SnPtSSe3 [Cm, #8], two-dimensional (2D) nanosheet, 1 layer | r2SCAN+rVV10 (remark: doubtful: it includes the strain energy of another functional's geometry) | E_form -0.4 eV per atom